DFT results

compound & symmetry & functional & remark & formation energy [eV per atom] \\
\hline
hexagonal GaPtTi & P6$_{3}$/mmc & MS-B86bl & - & -0.91 \\
cubic Ga$_{2}$Ti$_{6}$O & Fm-3m & SevenNet-0 (machine-learned potential) & - & -0.86 \\
tetragonal Zn$_{12}$AuPtSr$_{2}$ & I4/mmm & r2SCAN & - & -0.25 \\
monoclinic Ni$_{7}$MnAg$_{2}$Ca$_{2}$ & Pm & optB86b-vdW & doubtful: it includes the strain energy of another functional's geometry & -0.07 \\
orthorhombic Ni$_{3}$Mo & Pmmm & PET-OMat-S (machine-learned potential) & - & -0.02 \\
cubic CdRuBa$_{2}$O$_{6}$ & Fm-3m & BEEF-vdW & - & -1.84 \\
rhombohedral TaSc$_{6}$O$_{12}$ & R-3 & PBEsol & - & -3.40 \\
rhombohedral PbGeSe$_{2}$ & R-3m & r2SCAN & - & -0.38 \\
tetragonal GaCd$_{2}$NaO$_{4}$ & I-42m & RPA@r2SCAN & doubtful: it includes the strain energy of another functional's geometry & -1.65 \\
trigonal Mo$_{2}$SnS$_{3}$Se$_{3}$ & P3m1 & HSE06+D3(BJ) & doubtful: it includes the strain energy of another functional's geometry & -0.54 \\
orthorhombic VCaSe$_{3}$ & Pnma & r2SCAN+rVV10 & - & -1.31 \\
rhombohedral LuLa$_{3}$Ba$_{3}$O$_{9}$ & R3 & PBEsol & - & -3.16 \\